According to r2SCAN meta-GGA, triclinic MoLuO₄ [P1̄] (temperature: 300) has a lattice contribution to the thermal conductivity at 300 K, maximized over direction (Boltzmann equation, r2SCAN functional) of 9.82 W m⁻¹ K⁻¹, a r2SCAN-BTE orientationally averaged lattice thermal conductivity at 300 K in the isotopically pure limit of 7.81 W m⁻¹ K⁻¹, a four-phonon scattering fraction for heat-carrying modes at 300 K from the Boltzmann transport equation with r2SCAN of 3.7 %, a MFP below which phonons contribute 50% of κ_lat at 300 K (r²SCAN, BTE) of 42.6 nm, a κ_ph,a (300 K, r2SCAN BTE) of 8.41 W m⁻¹ K⁻¹ and a component of the lattice thermal conductivity tensor along b at 300 K (DFT-r2SCAN, BTE) of 7.96 W m⁻¹ K⁻¹. At the r2SCAN+rVV10 level, orthorhombic SiSe2 [Ibam] (temperature: 300, grain: 1) shows a lattice contribution to the thermal conductivity at 300 K, maximized over direction (Boltzmann equation, r2SCAN functional) of 15.07 W m⁻¹ K⁻¹, a r2SCAN-BTE orientationally averaged lattice thermal conductivity at 300 K in the isotopically pure limit of 5.81 W m⁻¹ K⁻¹, a four-phonon scattering fraction for heat-carrying modes at 300 K from the Boltzmann transport equation with r2SCAN of 19.2 %, a MFP below which phonons contribute 50% of κ_lat at 300 K (r²SCAN, BTE) of 20.4 nm, a κ_ph,a (300 K, r2SCAN BTE) of 0.71 W m⁻¹ K⁻¹ and a component of the lattice thermal conductivity tensor along b at 300 K (DFT-r2SCAN, BTE) of 0.81 W m⁻¹ K⁻¹. At the r2SCAN+rVV10 level, 15R-zinc(II) sulfide [R3m] shows a lattice contribution to the thermal conductivity at 300 K, maximized over direction (Boltzmann equation, r2SCAN functional) of 34.90 W m⁻¹ K⁻¹ and an increase in lattice thermal conductivity on isotopic purification at 300 K (dispersion-corrected r2SCAN) of 12.0 %. At the r2SCAN meta-GGA level, vysotskite (palladium monosulfide) shows a lattice contribution to the thermal conductivity at 300 K, maximized over direction (Boltzmann equation, r2SCAN functional) of 23.61 W m⁻¹ K⁻¹ and a r2SCAN isotope effect P = (κ_pure − κ_nat)/κ_nat on the lattice thermal conductivity at 300 K of 9.6 %. At the r2SCAN meta-GGA level, cubic ZrBa₆O₈ [Fm3̄m] shows a lattice contribution to the thermal conductivity at 300 K, maximized over direction (Boltzmann equation, r2SCAN functional) of 1.80 W m⁻¹ K⁻¹. At the r2SCAN meta-GGA level, Ba2UO5 [C2/c] shows a lattice contribution to the thermal conductivity at 300 K, maximized over direction (Boltzmann equation, r2SCAN functional) of 4.09 W m⁻¹ K⁻¹. At the r2SCAN meta-GGA level, tetragonal Al₃CaLiN₄ [I4₁/a] shows a lattice contribution to the thermal conductivity at 300 K, maximized over direction (Boltzmann equation, r2SCAN functional) of 5.17 W m⁻¹ K⁻¹. At the r2SCAN meta-GGA level, monoclinic FeAs₄ [P2₁/c] shows a lattice contribution to the thermal conductivity at 300 K, maximized over direction (Boltzmann equation, r2SCAN functional) of 12.44 W m⁻¹ K⁻¹. According to r2SCAN meta-GGA, triclinic Zr₃MgLa₂Sr₂O₁₂ [P1] has a lattice contribution to the thermal conductivity at 300 K, maximized over direction (Boltzmann equation, r2SCAN functional) of 3.24 W m⁻¹ K⁻¹. At the r2SCAN meta-GGA level, monoclinic ScVO₈Se₂ [P2₁/c] shows a lattice contribution to the thermal conductivity at 300 K, maximized over direction (Boltzmann equation, r2SCAN functional) of 1.82 W m⁻¹ K⁻¹. At the r2SCAN meta-GGA level, monoclinic Ta₂Zn₃O₈ [C2/c] shows a lattice contribution to the thermal conductivity at 300 K, maximized over direction (Boltzmann equation, r2SCAN functional) of 6.45 W m⁻¹ K⁻¹. According to r2SCAN+rVV10, SrCuScTe3 [Cmcm] has a lattice contribution to the thermal conductivity at 300 K, maximized over direction (Boltzmann equation, r2SCAN functional) of 2.76 W m⁻¹ K⁻¹. According to r2SCAN meta-GGA, LiCuIn2Se4 [I-4] has a lattice contribution to the thermal conductivity at 300 K, maximized over direction (Boltzmann equation, r2SCAN functional) of 6.28 W m⁻¹ K⁻¹. According to r2SCAN meta-GGA, orthorhombic KGe₃As₃ [Pnma] has a lattice contribution to the thermal conductivity at 300 K, maximized over direction (Boltzmann equation, r2SCAN functional) of 5.09 W m⁻¹ K⁻¹. According to r2SCAN meta-GGA, triclinic TiSr₄N₄ [P1̄] has a lattice contribution to the thermal conductivity at 300 K, maximized over direction (Boltzmann equation, r2SCAN functional) of 2.99 W m⁻¹ K⁻¹ and a ratio of polycrystalline to single-crystal lattice thermal conductivity for 50 nm grains at 300 K in r2SCAN of 62.5 %. At the r2SCAN meta-GGA level, CaSi2O5 [P-1] shows a lattice contribution to the thermal conductivity at 300 K, maximized over direction (Boltzmann equation, r2SCAN functional) of 8.80 W m⁻¹ K⁻¹ and a r2SCAN isotope effect P = (κ_pure − κ_nat)/κ_nat on the lattice thermal conductivity at 300 K of 0.58 %. According to r2SCAN meta-GGA, rhombohedral CdHgSeS [R3m] has a lattice contribution to the thermal conductivity at 300 K, maximized over direction (Boltzmann equation, r2SCAN functional) of 1.35 W m⁻¹ K⁻¹. At the r2SCAN meta-GGA level, tetragonal GaMg₂CuSe₄ [I4̄2m] shows a lattice contribution to the thermal conductivity at 300 K, maximized over direction (Boltzmann equation, r2SCAN functional) of 5.88 W m⁻¹ K⁻¹. At the r2SCAN meta-GGA level, monoclinic hafnium tungstate [C2/c] shows a lattice contribution to the thermal conductivity at 300 K, maximized over direction (Boltzmann equation, r2SCAN functional) of 2.70 W m⁻¹ K⁻¹. According to r2SCAN+D4, γ-GaSe [R3m] has a lattice contribution to the thermal conductivity at 300 K, maximized over direction (Boltzmann equation, r2SCAN functional) of 26.63 W m⁻¹ K⁻¹. According to r2SCAN meta-GGA, InAlN2 [Pmc21] has a lattice contribution to the thermal conductivity at 300 K, maximized over direction (Boltzmann equation, r2SCAN functional) of 97.33 W m⁻¹ K⁻¹. According to r2SCAN meta-GGA, aluminium arsenide has a lattice contribution to the thermal conductivity at 300 K, maximized over direction (Boltzmann equation, r2SCAN functional) of 101.92 W m⁻¹ K⁻¹. At the r2SCAN meta-GGA level, orthorhombic barium digermanate [Cmce] shows a lattice contribution to the thermal conductivity at 300 K, maximized over direction (Boltzmann equation, r2SCAN functional) of 6.71 W m⁻¹ K⁻¹. According to r2SCAN meta-GGA, Hg3BeTe4 [I-42m] (temperature: 300) has a lattice contribution to the thermal conductivity at 300 K, maximized over direction (Boltzmann equation, r2SCAN functional) of 0.87 W m⁻¹ K⁻¹, a r2SCAN-BTE orientationally averaged lattice thermal conductivity at 300 K in the isotopically pure limit of 0.84 W m⁻¹ K⁻¹, a four-phonon scattering fraction for heat-carrying modes at 300 K from the Boltzmann transport equation with r2SCAN of 32.5 %, a MFP below which phonons contribute 50% of κ_lat at 300 K (r²SCAN, BTE) of 108.5 nm, a κ_ph,a (300 K, r2SCAN BTE) of 0.87 W m⁻¹ K⁻¹ and a component of the lattice thermal conductivity tensor along b at 300 K (DFT-r2SCAN, BTE) of 0.87 W m⁻¹ K⁻¹. At the r2SCAN meta-GGA level, schafarzikite-type zinc antimonite shows a lattice contribution to the thermal conductivity at 300 K, maximized over direction (Boltzmann equation, r2SCAN functional) of 2.92 W m⁻¹ K⁻¹. According to r2SCAN+rVV10, monoclinic Hg₂MgTe₃ [Cc] has a lattice contribution to the thermal conductivity at 300 K, maximized over direction (Boltzmann equation, r2SCAN functional) of 0.45 W m⁻¹ K⁻¹. At the r2SCAN meta-GGA level, orthorhombic strontium lutetium oxide [Pnma] (temperature: 300) shows a lattice contribution to the thermal conductivity at 300 K, maximized over direction (Boltzmann equation, r2SCAN functional) of 10.09 W m⁻¹ K⁻¹, a r2SCAN-BTE orientationally averaged lattice thermal conductivity at 300 K in the isotopically pure limit of 6.04 W m⁻¹ K⁻¹, a four-phonon scattering fraction for heat-carrying modes at 300 K from the Boltzmann transport equation with r2SCAN of 5.2 %, a MFP below which phonons contribute 50% of κ_lat at 300 K (r²SCAN, BTE) of 32.8 nm, a κ_ph,a (300 K, r2SCAN BTE) of 4.12 W m⁻¹ K⁻¹ and a component of the lattice thermal conductivity tensor along b at 300 K (DFT-r2SCAN, BTE) of 10.09 W m⁻¹ K⁻¹. According to r2SCAN meta-GGA, 1:2 ordered perovskite barium magnesium tantalum oxide has a lattice contribution to the thermal conductivity at 300 K, maximized over direction (Boltzmann equation, r2SCAN functional) of 6.40 W m⁻¹ K⁻¹. According to r2SCAN meta-GGA, hexagonal BaGaBO₃F₂ [P6̄2c] has a lattice contribution to the thermal conductivity at 300 K, maximized over direction (Boltzmann equation, r2SCAN functional) of 2.56 W m⁻¹ K⁻¹. At the r2SCAN+rVV10 level, orthorhombic Ga₅As₃Se₃ [Pmm2] shows a lattice contribution to the thermal conductivity at 300 K, maximized over direction (Boltzmann equation, r2SCAN functional) of 14.80 W m⁻¹ K⁻¹. At the r2SCAN meta-GGA level, orthorhombic Zn₂MgS₃ [Cmc2₁] shows a lattice contribution to the thermal conductivity at 300 K, maximized over direction (Boltzmann equation, r2SCAN functional) of 16.80 W m⁻¹ K⁻¹. At the r2SCAN meta-GGA level, wurtz-stannite MgCu₂SiSe₄ shows a lattice contribution to the thermal conductivity at 300 K, maximized over direction (Boltzmann equation, r2SCAN functional) of 3.74 W m⁻¹ K⁻¹, a r2SCAN-BTE orientationally averaged lattice thermal conductivity at 300 K in the isotopically pure limit of 3.57 W m⁻¹ K⁻¹, a four-phonon scattering fraction for heat-carrying modes at 300 K from the Boltzmann transport equation with r2SCAN of 13.5 %, a MFP below which phonons contribute 50% of κ_lat at 300 K (r²SCAN, BTE) of 130.9 nm, a κ_ph,a (300 K, r2SCAN BTE) of 3.74 W m⁻¹ K⁻¹ and a component of the lattice thermal conductivity tensor along b at 300 K (DFT-r2SCAN, BTE) of 3.08 W m⁻¹ K⁻¹.